First-principles data

Crystal & Symmetry & Case & Functional & Result \\
\hline
cubic PdRb$_2$F$_6$(111) surface & Fm$\bar{3}$m & 19.8 Å film & BEEF-vdW & CBM depth below vacuum 4.85 eV \\
BaRhIn2 & Cmcm & (001) surface, 8.0 Å film & PBEsol & workfunction 3.67 eV \\
orthorhombic Zn$_4$HgSTe$_4$ & F222 & - & LDA & volume 26.1 A^3/atom \\
tetragonal Zn$_2$NiFe & P4mm & neutral vacancy on the Fe sublattice, 32-atom cell & PBEsol & average outward breathing displacement of the defect's nearest neighbours -0.028 Å; maximum host-atom displacement 0.071 Å \\
Y3PdAg2 & P-3m1 & Li substituting for Pd, 1 in 6 & r²SCAN & N(E) within ~0.4 eV of E$_F$ 0.658 states/eV per atom \\
tetragonal Sn$_3$RhLa & I4mm & neutral interstitial B atom, 25-atom cell & HSE06 & N(E) within ~0.4 eV of E$_F$ 0.316 states/eV per atom \\
monoclinic Ni$_3$Si$_4$(001) surface & C2/m & 4.5 Å film & HSE06 & N(E) within ~0.2 eV of E$_F$ 0.393 states/eV per atom \\
triclinic Ga$_8$Te$_4$Se$_3$S & P1 & - & r2SCAN0 & computed width of the largest electronic gap close to E$_F$ 1.588 eV; computed gap between the highest occupied and lowest unoccupied levels 1.588 eV \\